GW (G0W0@r2SCAN) predicts that ordered GaTe0.25Se0.375S0.375 (P1) has a calculated width of the largest electronic gap close to EF of 1.569 eV and a calculated HOMO-LUMO energy gap ΔEHL of 1.569 eV.
vdW-DF-cx gives the (110) surface plane of LiTaRuSi (F-43m) (film 14.8 angstroms in thickness) (remark: doubtful: it includes the strain energy of another functional's geometry) an E_surf of 2.55 J/m^2.
PBEsol predicts that a sheet of Sn2PtS5Se (remark: doubtful) has a VBM depth below vacuum of 6.15 eV.
HISS gives LaPt2Ga (P63/mmc) a mean density of states in a window of roughly ±0.2 eV centred on EF of 0.385 states/eV per atom.
PBEsol gives Rh2Pd (P-3m1) a mean density of states in a window of roughly ±0.2 eV centred on EF of 1.607 states/eV per atom and a mean carrier speed at the Fermi energy of 3.677 10⁵ m/s.
HSE06 predicts that the neutral selenium vacancy (next to 3 Cd and 3 Pb) in Pb2CdSnSe4 (R-3m) (cell size N_atoms = 32) has a calculated width of the largest electronic gap close to EF of 0.246 eV and a calculated HOMO-LUMO energy gap ΔEHL of 0.147 eV.
MACE-MPA-0 (machine-learned potential) predicts that Ti2TaMoPt4Al8 (Fmm2) has a V/N of 15.7 Å3/atom.
LDA predicts that Si5C7 (Pmm2) has a mean density of states in a window of roughly ±0.4 eV centred on EF of 0.109 states/eV per atom.
r²SCAN predicts that InGaWO6 (P-421m) has an electron effective mass of 0.65 mₑ.
SOGGA11 predicts that Zr5Te6 (P-3m1) has a mean density of states in a window of roughly ±0.4 eV centred on EF of 0.616 states/eV per atom.
PBEsol gives SrRhO6At (P312) a VRH shear modulus G of 43.00 GPa, a VRH Young's modulus of 111.9 GPa, a single-crystal elastic constant C11 of 199.7 GPa, a single-crystal elastic constant C12 of 97.99 GPa and a single-crystal elastic constant C13 of 58.06 GPa.
r2SCAN+D3(BJ) gives the (010) surface of Mg8Au3Sn2 (Cmmm) (13.7 Å film) a workfunction of 4.49 eV.